Simulation summary

compound	theory	remark	result
the aqueous equilibrium [Cu(OH)(H2O)] ⇌ [Cu(OH)2]⁻ + H⁺	DLPNO-CCSD(T)/CBS//B3LYP-D4 plus ωB97M-V/SMD solvation with no outer waters and a literature proton hydration energy	the same calculation in ωB97M-V/SMD missed its lab check; the method's mean absolute error on like measurements is 4.4 log units	acid ionization constant (pK_a) at 25 °C 10.4
CH3N(ads) on Al-terminated CuAl2(001), θ phase	optB88-vdW//rev-vdW-DF2	the same calculation in rev-vdW-DF2 missed its lab check	formation energy w.r.t. CH4(g) + NH3(g) + H2(g) -0.51 eV